First-principles data

1. monoclinic HfO2 (space group P2_1/c, #14), hafnium-site silicon paired with hafnium-site titanium (SiHf–TiHf), in its lowest form at each charge: DD-r2SCAN (remark: not checked against measurements) minimum principal component of the elastic dipole tensor for q = 0 (positive = expansive) -24.0 eV, middle principal value of the elastic dipole tensor P_ij at q = 0 (positive = expands the crystal) -3.2 eV, largest eigenvalue of the defect force-dipole tensor at charge 0 (positive when the defect expands the lattice) 1.2 eV
2. amorphous SiO2 with 2.1 OSiMe3 and 2.1 OH per nm², etch step (*O)3Si(OSi(CH3)3) + H2O(g) → (*O)3Si(OH) + Si(CH3)3(OH)(g) (H2O replacing OSi(CH3)3), at the Si that starts bonded to O at 1.59, O at 1.61, O at 1.65 and O at 1.65 Å, whose 1.59 Å bond breaks, 1.45 nm² cell: r2SCAN+rVV10 (remark: one patch of a glass that a learned potential made; one site of one small amorphous model) vacuum-aligned HOMO level of the starting slab -7.00 eV, vacuum-aligned LUMO level of the starting slab -1.40 eV, outward dipole moment of the cell at the TS relative to the unreacted surface 0.12 e Å
3. SiH3Cl adsorbed on Si-terminated PtSi(011) (axes b < a < c) precovered with 3.8 CH3 per nm², 1.58 nm² cell: optB88-vdW//rev-vdW-DF2 (remark: the same calculation in rev-vdW-DF2 missed its lab check on clean surfaces) adsorption energy E_ads (negative = bound) -0.46 eV, E_ads − E_ads(clean surface), positive if weaker -0.06 eV
4. Zr(NEtMe)4 adsorbed on bare Si0.5Ge0.5(100), with buckled dimers (p(2×2)), coverage 0.41 per nm², intact: rev-vdW-DF2//r2SCAN+rVV10 (remark: the same calculation in r2SCAN+rVV10 missed its lab check; partly dissociated, with a bond stretched by over 18%; one random arrangement of the alloy) adsorption energy (negative if bound) -3.23 eV
5. InN, indium-site silicon (SiIn), charge +1, no free-carrier scattering, averaged over directions: PBEsol (partly with r2SCAN force constants) + T-matrix and Boltzmann transport (remark: the same calculation in r2SCAN missed its lab check on dopants that give free carriers; the defect's scattering is probably a little low; the host's gap nearly or wholly closes in this functional) n_defect for a 10% reduction in κ_L at 300 K 6.1e+18 cm⁻³, n_defect for a 50% reduction in κ_L at 300 K 1.1e+20 cm⁻³
6. regular As-As bond near the Al2O3/As-terminated GaAs(001) interface, 1.0 Å into the GaAs from interface 1, the upper As-terminated (001) face of GaAs against Al2O3, total charge 0, reaction: among the atoms of As-As + HF, a step that breaks As-H and forms As-H: DFT-r2SCAN (remark: one path at one site in one model; not checked against measurements) ΔE_IS vs. neutral site + HF(g) -2.16 eV, energy change from the isolated neutral site and gaseous HF to the final state -1.56 eV
7. Nb (space group Im-3m, #229), vacancy-assisted sodium migration, on Nb's site, paired with a vacancy of Nb: optB86b-vdW on r2SCAN geometries (remark: the same calculation in r2SCAN missed its lab check on differences between solutes) E_a for diffusion, equilibrium c_v 2.97 eV, extrinsic diffusion activation energy (fixed vacancy concentration) 0.17 eV
8. unsupported 8-cation-layer (101) slab cleaved from ferroelectric o-Hf0.5Zr0.5O2 (Pca21), polar axis c, Hf and Zr in alternate planes, with 1 × (F⁻ added on the positive face and H⁺ added on the negative face) per 37 Å² cell: one-shot HSE06 on r2SCAN+rVV10 orbitals and geometries (remark: not checked against measurements; the bare film is only metastable) HF adsorption energy per pair of charges placed on the faces, relative to the clean slab (negative if exothermic) -3.283 eV
9. amorphous In-Ga oxide (In:Ga = 1:2), O atom (bonded to 3 Ga; 2.91 Å from the defect) at an O vacancy with two H 3.5 and 4.1 Å away (charge 0; as two H on metals; the missing O was bonded to 1 In and 2 Ga; the metals nearest to the vacant site are Ga at 2.0 Å, In at 2.0 Å, Ga at 2.3 Å, In at 3.0 Å and In at 3.5 Å): HSE06 on r2SCAN geometries (remark: such values missed their lab check; a learned potential made the glass) ¹⁷O QCC (C_Q) 6.15 MHz
10. NH2/H-terminated AlN(10-10) (one NH2 on each top-layer Al, one H on each top-layer N), F atom (bonded to Al of the surface; accepting an H bond from N) of reacted WF6 (split into F5H2NW (with NH2 from the slab, on N) and F (on Al)), coverage 1.08 per nm²: HSE06 ΔSCF on r2SCAN+rVV10 geometries (remark: its lab check passed, but had no case like this; other products may be lower) BE(F 1s) relative to E_vac of the surface prior to adsorption (single-line experimental calibration) 688.95 eV
11. the reaction CH3CH(CH3)OH* → CH3CH(CH3)O* + H* on Ir(111) precovered with 1.9 (MeCp) per nm², 1.61 nm² cell: rev-vdW-DF2 (remark: this method missed its lab check on clean surfaces' barriers; it binds differently on the clean surface; the clean surface's cell may differ in width) ΔE_TS relative to the clean surface (gas-phase reference for both) 0.10 eV
12. interstitial F in amorphous Ga-Zn oxide (Ga:Zn = 1:1), at a site where it rests at charge -1 as a fluoride ion, with F bonded to Ga at 1.88 Å, Zn at 2.14 Å, Fermi level at the conduction band minimum, against ½F2: DFT-r2SCAN (remark: a learned potential made the glass; not checked against measurements; one site in one model) energy required to form the defect in charge state -1 -3.53 eV